Calculated properties

Calculations on the gas-phase protolysis Rh(acac)(cod) + (CH3)2NNH2 → Rh(CH3N(CH3)NH)(cod) + Hacac (Hacac: acetylacetone (enol), acac: acetylacetonate, cod: 1,5-cyclooctadiene) with transition-state theory with Eckart tunneling on ωB97M-V//ωB97X-D3(BJ) (remark: this method missed its lab check on rates) yield a high-pressure-limit log₁₀(reaction efficiency per collision) at 100 °C of -17.6, a high-pressure-limit log₁₀(reaction efficiency per collision) at 200 °C of -15.3, a high-pressure-limit log₁₀(reaction efficiency per collision) at 300 °C of -13.8 and a high-pressure-limit log₁₀(reaction efficiency per collision) at 400 °C of -12.7.

With HSE06 on r²SCAN geometries, we obtain for an In atom (neighbours O at 2.10, 2.12, 2.13, 2.16 and 2.18 Å; nearest metal In at 2.91 Å; 6.88 Å from the defect) at interstitial H (charge 0; as a hydroxyl; nearest metals Ga at 2.4 Å, Zn at 2.6 Å, In at 2.7 Å, Ga at 3.2 Å and Zn at 3.2 Å) in amorphous InGaZnO4 of low density (4.75 g/cm³) (remark: not checked against measurements; a learned potential made the glass; it may ionize in a larger cell; this method's Ga and In couplings were 30 to 70% too small in two measured radicals; the isotropic part lacks core polarization) an a_iso(¹¹⁵In) of 84.0 MHz, a principal value of A(¹¹⁵In) with the smallest magnitude of 83.0 MHz, an intermediate-magnitude principal value of the ¹¹⁵In hyperfine tensor of 84.0 MHz and a principal ¹¹⁵In hyperfine coupling constant of greatest magnitude of 86.0 MHz.

With HSE06, we obtain for an O atom (bonded to 2 Si at 1.61 Å with an angle of 158°; 2.6 Å from the defect's centre; 2.7 Å into the amorphous SiO2 from the interface) at interstitial H (charge -1; 3.1 Å into the amorphous SiO2 from the interface) in a stack of monoclinic HfO2(001) on amorphous SiO2 (remark: one small model of the interface) an IAO-derived net atomic charge q(O) in the ground state of -0.93 e.

Calculations on a F–N defect pair (F_{O}–N_{O}) in cubic Sc2O3 (charge -1, C1 symmetry, local vibrational mode: the only one, mainly a stretch of Sc-N) with r2SCAN (remark: its lab check passed, but had no case like this; may lie within the host's longitudinal optical band) yield an ω_harm of 737 cm-1 and a ν̃_harm (¹⁴N → ¹⁵N at the defect's N) of 723 cm-1.

Calculations on an O atom (bonded to 3 In and 1 Zn; 3.19 Å from the defect) at an O vacancy holding one H (charge +1; as H on metal; the missing O was bonded to 2 In and 2 Zn; nearest metals Zn at 2.0 Å, In at 2.1 Å, Zn at 2.1 Å, In at 2.5 Å and Zn at 2.9 Å) in indium zinc oxide (amorphous, 1 In per 2 Zn) with r2SCAN (remark: such values missed their lab check; a learned potential made the glass) yield a ¹⁷O quadrupolar coupling constant C_Q of -3.44 MHz and a η_Q of 0.59.

Calculations on the gas-phase dissociation AlMe2(hmds) → AlMe(hmds) + CH3 (hmds: bis(trimethylsilyl)amido) with PBE0-D3(BJ)//ωB97X-D3(BJ) (remark: not checked against measurements) yield a 0 K bond dissociation energy of 3.47 eV.

Calculations on a Ba–C defect pair (Ba_{Hf}–C_{O}) in monoclinic HfO2 (lowest formation energy configuration for each q) with r2SCAN (remark: not checked against measurements) yield a P_min (q = +2, E_F at VBM), lowest principal value of the elastic dipole tensor P_ij (P > 0 for expansion) of 14.6 eV, a P_2 (principal elastic dipole components ordered P_1 ≤ P_2 ≤ P_3, positive = expansive), q = +2, E_F = E_VBM of 23.8 eV and a most positive principal value of the elastic dipole tensor for charge state +2, Fermi level pinned at the VBM (positive for an expansive defect) of 34.6 eV.

With r²SCAN+rVV10, we obtain for the reaction PH3(g) → PH2* + H* (dissociative adsorption; PH2 goes to the Ga atom and H to the P atom) at two bonded surface atoms (bare Ga and bare P) on clean GaAs(110) surface (1.35 nm² slab cell) a d(P–Ga) at the TS (bond formed) of 2.38 Å, a d(H–P) at the TS (bond formed) of 1.71 Å, a d(P–H) at the TS (bond cleaved) of 1.75 Å and a lower bound on the size of the imaginary frequency along the reaction coordinate at the TS of 962 cm-1.

With rev-vdW-DF2, we obtain for an ordered monolayer of the thiol C11H22S (R-SH → RS* + H*, R = undec-10-enyl, H* on a surface anion) on bare rutile SnO2(110) (packing density 3.11 molecules/nm², 2 per supercell) (remark: not checked against measurements; sensitive to the slab's thickness) a reaction energy per molecule relative to the uncoated surface and gas-phase molecules (negative = favorable) of -2.61 eV and a monolayer formation energy per unit area from the uncoated surface and the gas (negative if favourable) of -8.1 eV/nm².

Calculations on the reaction Ru(C2H5)Cp(CO)2* + O* → Ru(cyclo[CCHCHCHCH])(C2H5)(CO)2* + OH* on Ru(10-11) with harmonic transition-state theory on rev-vdW-DF2 (remark: this method missed its lab check on barriers) yield a log10(k_f/s⁻¹) at 200 °C, per site at unit coverages of 4.7, a log10(k_f/s⁻¹) at 300 °C, per site at unit coverages of 6.3 and a log10(k_f/s⁻¹) at 400 °C, per site at unit coverages of 7.4.

Calculations on interstitial Al in α-Al2O3 (R-3c) (charge -1, C1 symmetry) with RPBE at r²SCAN's lattice (remark: the structure may be metastable in r2SCAN) yield an average distance between the defect Al atom and 3 neighboring O atoms of 1.924 Å.

With LAK on r²SCAN geometries, we obtain for an O atom (bonded to 2 Ga and 2 Zn; 3.15 Å from the defect) at interstitial H (charge -1; as H on metal; nearest metals Ga at 1.6 Å, Ga at 2.5 Å, Zn at 2.7 Å, Ga at 2.8 Å and Zn at 3.0 Å) in gallium zinc oxide (amorphous, 1 Ga per 1 Zn) (remark: such values missed their lab check; a learned potential made the glass; usually not the lowest form at this charge; includes a lasting rearrangement of the glass) a ¹⁷O quadrupolar coupling constant C_Q of -2.63 MHz.

Calculations on V_Ga close to the coherent Al0.25Ga0.75N/GaN(0001) heterointerface, Al0.25Ga0.75N strained to GaN (4.2 Å into GaN from interface 2, N-face GaN (000-1) / Al0.25Ga0.75N, 4-fold N coordination) with HSE06 (remark: one site in one model; a metastable level; the defect moves or rebonds away from this site; a broken-symmetry spin state; this method missed its lab check; includes rebonding) yield a vertical trap level above E_V of GaN, charge state +2 → +1 of 2.00 eV, a Franck-Condon relaxation energy in charge state +1 after the vertical transition from +2 of 1.05 eV and a ΔQ = (Σ m_i ΔR_i²)^½ between charge states +2 and +1 of 12.0 amu^½ Å.

With PBEsol, we obtain for GaN (wurtzite), Gd content 33.3% of cation sites ((0001) epitaxial film, biaxial strain of 0%, alloy modelled by one Ga32Gd16N48 SQS, spatially uniform P reversal passing through hexagonal BN-like layers) a P_s = ΔP/2 along the c axis of 107.5 μC cm⁻².

With HSE06, we obtain for a Li–N defect pair (Li_{Mg}–N_{O}) in MgO (Fm-3m) (charge 0, spin 1, about C2v symmetry, nucleus: O with 5 Mg at 2.06 to 2.09 Å and 1 Li at 2.16 Å, 2.98 Å from the atom with the most spin, mean of 4 alike) an isotropic hyperfine parameter a for ¹⁷O of -2.77 MHz, an A_dip(¹⁷O) (A∥ = A_iso + 2A_dip) of -2.92 MHz, a ¹⁷O quadrupole coupling constant of -0.47 MHz, a quadrupolar asymmetry parameter η_Q of 0.46, a Voronoi spin population of the atom of 0.030 electrons and a local s-channel spin population (PAW-sphere projection) of 0.001 electrons.

Calculations on a Zn atom (with a share of the trapped electrons; neighbours O at 1.90 and 2.13 Å; nearest metal Zn at 2.38 Å; 1.71 Å from the defect) at an O vacancy with one H 4.0 Å away (charge -1; as H on metal; the missing O was bonded to 1 Ga and 2 Zn; the metals nearest to the vacant site are Zn at 1.4 Å, Zn at 1.7 Å, Ga at 2.1 Å, Ga at 3.1 Å and Zn at 3.2 Å) in gallium zinc oxide (amorphous, 1 Ga per 2 Zn) with r2SCAN (remark: such values missed their lab check; a learned potential made the glass; metals trap two of the electrons, and in HSE06 such forms are almost never as stable as charge +1; the sign means little, as η is near 1) yield a nuclear quadrupole coupling constant C_Q of ⁶⁷Zn of 41.5 MHz and a η_Q of 0.92.

Calculations on an ordered monolayer of the alcohol C10H5F17O (R-OH → RO* + H*, R = 1H,1H,2H,2H-perfluorodecyl, H* on a surface anion) on bare rutile GeO2(110) (3.74 molecules per nm², 2 per cell) with rev-vdW-DF2 (remark: this kind of calculation missed its lab check; sensitive to the slab's thickness; such changes were mostly too negative; protons moved, so the layer isn't quite the equation's product) yield a work function change upon coating (vacuum level shift, no band bending) of -0.79 eV.

Calculations on the band of the twist of CH2 bonded to C and Ir (mixed with the twist of CH2 bonded to two C; wag of CH2 bonded to C and Ir; one mode per cell) at the reacting site after the step Ru(EtCp)2 → C14H17Ru* + H* (Ru(EtCp)2 dissociates at a C-H bond of an ethyl's CH3) on Ir(111), with a quarter layer of O in fcc hollows (2×2) (lateral cell size 1.0 nm²) with r²SCAN+rVV10 (remark: the product may have lower forms) yield a relative contribution of the named vibration to the band of 23 %.

With RPBE//rev-vdW-DF2, we obtain for the dissociation of SiFI* into SiI* and F* on the Si-terminated HfSi(210) surface (lattice parameters b < c < a) an E_TS − E_IS, with the adsorbed reactant as initial state of 0.45 eV.

With r²SCAN+rVV10, we obtain for polar orthorhombic (Pca21) HfO2 with N on 1.56% of the anion sites and H on 1.56% of the anion sites (stress-free Hf32O62NH supercell, uniform polarization switching through the Pbcm phase, oxygen passing through the cation planes) a volume per cation site at the transition state of 32.35 Å3 and a calculated E_gap (at the transition state) of 4.3 eV.

Calculations on thermal ALD of Cu on Cu(111) from [Cu(Me-amd)]2, then B2H6 (doses: 10 Pa for 2 s then 100 Pa for 10 s, with 5 s purges, Me-amd: N,N'-dimethylacetamidinate) with a mean-field microkinetic model on RPBE//rev-vdW-DF2 (worse than guessing on published processes) (remark: this model missed its lab check; the precursor already loosens a ligand as it lands; the model has no sink for the precursor's carbon, so any that stays limits growth; no growth of Cu; that may be false, as this functional puts deposition too far uphill) yield a net number of Cu atoms deposited per unit area per cycle at 100 °C of 0.00 atoms/nm² and a net number of Cu atoms deposited per unit area per cycle at 200 °C of 0.00 atoms/nm².

With r²SCAN+rVV10//rev-vdW-DF2, we obtain for H atom transfer from adsorbed CH3CCH to the Al-terminated Ni2Al3(10-11) surface, leaving CH2CCH* (remark: not checked against measurements) a reaction energy at infinite separation of the adsorbed species of -0.20 eV.

Calculations on the gas-phase ion-pair formation e⁻ + SiCl3(OSiMe3) → SiCl3⁻ + OSiMe3⁺ (rearranged) + e⁻ with CCSD(T)//ωB97X-D3(BJ) (remark: not checked against measurements) yield a thermochemical threshold at 0 K of 9.10 eV.

With G0W0@ωB97X-D3(BJ)//ωB97X-D3(BJ), we obtain for gaseous AlMe(NEtMe) (name: (ethylmethylamido)(methyl)aluminium) (remark: not checked against measurements) a binding energy of occupied level 7, counted from the highest, with levels of like energy grouped of 13.0 eV, a binding energy of occupied level 8, counted from the highest, with levels of like energy grouped of 13.8 eV, a binding energy of occupied level 9, counted from the highest, with levels of like energy grouped of 14.2 eV, a binding energy of occupied level 10, counted from the highest, with levels of like energy grouped of 14.7 eV, a binding energy of occupied level 11, counted from the highest, with levels of like energy grouped of 15.6 eV and a binding energy of occupied level 12, counted from the highest, with levels of like energy grouped of 16.3 eV.

With transition-state theory on r²SCAN+rVV10, we obtain for the reaction O-Cu(hfac)* + N2H4 → O-Cu(NHNH2)* + Hhfac (co-reactant's ligand exchange; following O-H* + Cu(hfac)2 → O-Cu(hfac)* + Hhfac; the grafted Cu is bonded to one O of the surface) on hydroxylated α-cristobalite SiO2(101) with 4.9 single silanols per nm² (1.63 nm² slab cell) (remark: this method missed its lab check on barriers; the products lie above the transition state) a lg(r/s⁻¹) per free surface site, gas → TS, 1 Torr, 400 °C of 1.8, a log10(k/s⁻¹) from the adsorbed state at 100 °C of -6.4, a log10(k/s⁻¹) from the adsorbed state at 200 °C of -2.2, a log10(k/s⁻¹) from the adsorbed state at 300 °C of 0.5 and a log10(k/s⁻¹) from the adsorbed state at 400 °C of 2.4.

With ωB97M-V//ωB97X-D3(BJ), we obtain for the vapor-phase conversion of YCl3 to Y(CH3N(CH3)NH)Cl2 by protonolysis with (CH3)2NNH2 (byproduct HCl) (remark: this method missed its lab check on transition metals' reaction enthalpies) a H(products) − H(reactants) at 298 K of 38.5 kJ mol⁻¹, a reaction Gibbs free energy (T = 100 °C, p = 1 bar) of 47.9 kJ mol⁻¹, a reaction Gibbs free energy (T = 200 °C, p = 1 bar) of 50.6 kJ mol⁻¹, a reaction Gibbs free energy (T = 300 °C, p = 1 bar) of 53.0 kJ mol⁻¹ and a reaction Gibbs free energy (T = 400 °C, p = 1 bar) of 55.3 kJ mol⁻¹.

Calculations on Al(CH2CHCH2)(C2H5)2 adsorbed on the (100) facet of NiAl with Al as the terminating layer with r²SCAN+rVV10//rev-vdW-DF2 (remark: the same calculation in rev-vdW-DF2 missed its lab check on binding energies; some starts fell apart, so it may be short-lived) yield a ΔG of adsorption at 200 °C and a pressure of 10 Pa, harmonic adsorbate model of -1.43 eV, a ΔG of adsorption at 300 °C and a pressure of 10 Pa, harmonic adsorbate model of -1.11 eV and a ΔG of adsorption at 400 °C and a pressure of 10 Pa, harmonic adsorbate model of -0.79 eV.

Calculations on Ca on Al's site next to Zr on Al's site in wurtzite AlN (P63mc) (charge +1, spin 1/2, about C1 symmetry, nucleus: N with 4 Al at 1.85 to 1.90 Å, 2.76 Å from the atom with the most spin) with HSE06 yield a smallest-magnitude principal value of the ¹⁴N hyperfine tensor of 0.58 MHz, a ¹⁴N principal hyperfine coupling constant (middle by magnitude) of 0.59 MHz, a largest-magnitude principal value of the ¹⁴N hyperfine tensor of 12.0 MHz and a core-polarization contribution to the ¹⁴N isotropic hyperfine coupling constant of -3.67 MHz.

With PBEsol ΔSCF on HSE06 geometries, we obtain for an Al atom (bonded to 5 O at 1.77 to 2.07 Å; 3.6 Å from the defect's centre; 4.4 Å into the amorphous Al2O3 from the interface) at an O vacancy (charge 0; 3.5 Å into the amorphous Al2O3 from the interface) in a stack of Al2O3 film on the Ge(001) substrate (remark: atoms' shifts narrowly missed their lab check; one small model of the interface; the frozen core made Al's shifts 12% off in test molecules) an Al 2p core-level shift with respect to the mean binding energy in the interior of a-Al2O3 without the defect of -0.47 eV, an initial-state contribution to the Al 2p core-level shift relative to the mean line position inside defect-free amorphous Al2O3 of -0.36 eV and an Al 2p binding energy shift arising from final-state effects, relative to the average line inside the amorphous Al2O3 in the absence of the defect of -0.11 eV.

With B3LYP-D4/C-PCM, we obtain for the first intermediate in the aqueous cleavage of the Si-N bond of Si(NHSiH3)2(NH2)-NHSiH3 (a cluster model of silicon nitride) by OH⁻ with N(CH3)4⁺ (3 further explicit waters, etchant at 1 mol/L, its parts already together, associative path; at this point: adduct) a Si–N distance to the leaving group of 1.762 Å, a length of the new Si-O bond of 1.863 Å and an angle subtended at the central atom by the added group and the leaving group of 90 deg.

Calculations on atomic I on Si-terminated tetragonal MoSi2(112) with 9.7 CO per nm² preadsorbed (simulation cell of 1.24 nm² in the surface plane) with rev-vdW-DF2 (remark: the surface itself rearranges; the layer rearranges into a higher form than its reference, and a lower one may exist; an adsorbed state may be short-lived; the layer has a lower arrangement that the search missed; may include a further rebuilding of the surface) yield a nearest-neighbour I_ads–Si_surf distance of 2.45 Å.

Calculations on O incorporated on the Se sublattice in ordered Mg0.25Zn0.75Se (P-43m) (ordered structure, atoms exchanged with the bulk elements) with HSE06 (remark: not checked against measurements) yield a formation energy with the Fermi level at midgap of -0.71 eV, a most stable charge state with the Fermi level at midgap of 0.00 e and a formation energy at the VBM for charge state 0 of -0.71 eV.